DFT results

Within rev-vdW-DF2, 2L MoSi2N4 (parallel, AbBcBbA BcCaCcB) (registry given bottom first, anions in caps, symmetric dual-gate FET doping, electronic T = 300 K, frozen ions, top-minus-bottom vacuum offset with both sides extrapolated to the slab center (halfway between the outermost atoms)) (remark: the same calculation in r2SCAN+rVV10 missed its lab check) is found to have an electrostatic potential jump at a sheet electron density of 3×10¹³ cm⁻² of 18.9 mV.
BF3 adsorbed on the bare (110) facet of Ta (0.81 intact molecules per nm²) was studied in r²SCAN+rVV10, where its Q_Bader(adsorbate), net equals -1.10 e and its work function change upon adsorption equals -0.08 eV.
CH on a NiSi(010) surface terminated by both Ni and Si atoms (indexed with b < a < c) was studied in rev-vdW-DF2 (remark: this method missed its lab check), where its E_f (vs. CH4(g), H2(g)) equals 0.88 eV.
wurtzite Ga0.75Sc0.25N containing 16.7 at.% lanthanum relative to total cations (unstressed, disorder represented by a single Ga28Sc12La8N48 quasirandom cell) was studied in r²SCAN+rVV10 (remark: not checked against measurements), where its longitudinal bulk acoustic wave velocity along the c axis, open circuit equals 6.42 km/s.